When HfSi₃C₄ [P3m1, trigonal] is calculated with RPBE, the electron effective mass m* is 0.43 m0.
We ran r2SCAN+D3(BJ) on LiHgP [F-43m, cubic] and found that its computed band gap is 0.00 eV.
When K2TiCl6 [P21/c] (on the lattice of K2SnCl6) is calculated with r²SCAN, the avg. NN distance r_NN is 2.544 Å and the ⟨d_NN⟩ (Ti site, 6-fold coordination) is 2.357 Å.
We ran LDA on Ta₄WTiC₆ [C2/m, monoclinic] ((100) plane strained biaxially by -1.2%) and found that its density of states within about 0.4 eV of the Fermi energy is 0.329 states/eV per atom.
We ran HSE06 on Zn₆SeS₂Te₃ [P31m, trigonal] and found that its computed smallest direct gap is 1.283 eV.
We ran PBEsol+U on LuZn3PAs2 [P-6m2] (-1% uniaxial strain along [0001]) and found that its electron effective mass m* is 0.11 m0.
When In4Se3S [P3m1] (+2% biaxial strain in the (0001) plane) is calculated with GW (G0W0@PBE), the computed band gap is 0.45 eV.
When CuIn₂Sn₂ [C2/c, monoclinic] (uniaxial strain ε = -3% along [010]) is calculated with PBEsol (remark: doubtful), the average transverse strain is 1.096 %.